formula, space group, case, method, remark, activation energy of diffusion at a fixed vacancy concentration [eV]
orthorhombic TiSi2, #70, "Cd diffusion via vacancies, Si-site substitutional–vacancy pair, vacancy also on the Si site, a shortest and c longest axis", PBEsol on r2SCAN geometries, the same calculation in r2SCAN missed its lab check, 0.54
cubic RhAl, #221, "Cd diffusion via vacancies, on the Rh sublattice, in a pair with one Rh vacancy", r2SCAN, this method missed its lab check; may not be converged with the cell's size; an upper bound, 3.33
VN, P-6m2, "Zn migration by the vacancy mechanism, on N's site, paired with a vacancy of N", optB86b-vdW on r2SCAN geometries, the same calculation in r2SCAN missed its lab check; an upper bound; a structure wasn't relaxed in its final electronic state, 2.35
cubic IrAl, #221, "Os diffusion via vacancies, on the Ir sublattice, in a pair with one Ir vacancy", r2SCAN, this method missed its lab check; the ideal crystal is unstable in this method; an upper bound, 6.23